Computed values

The reaction Zr(CH3COO)4* + 4 H* (on O) → Zr vacancy holding 4 H + Zr(CH3COO)4(g) at a top Zr atom (originally bonded to 6 O) on m-ZrO2(-111), clean surface (simulation cell with a 1.33 nm² cross-section parallel to the surface) was studied in r²SCAN+rVV10 (remark: not checked against measurements; a state may be metastable), where its etch product desorption energy equals 5.26 eV. The reaction Zr(OH)3* + F* → Zr vacancy + ZrF(OH)3(g) at a top Zr atom (originally bonded to 6 F) on (100) face of β-ZrF4 (simulation cell with a 1.54 nm² cross-section parallel to the surface) was studied in RPBE//r²SCAN+rVV10 (remark: not checked against measurements), where its etch product desorption energy equals 1.21 eV.